Simulation summary

SrScAg$_2$Ga$_2$ [P-3m1, no. 164], [0001] axis strained uniaxially by +0.75%
functional: SevenNet-0 (machine-learned potential)
volume per atom: 23.1 Å3/atom

Ba$_2$CaSb$_2$ [P-3m1, no. 164]
functional: DFT-LDA
isotropic shear modulus μ (Hill approximation): 10.23 GPa
Young's modulus (Voigt–Reuss–Hill average): 27.70 GPa
C$_{11}$: 46.11 GPa
C$_{12}$: 30.90 GPa
C$_{13}$: 18.74 GPa
C$_{33}$: 55.79 GPa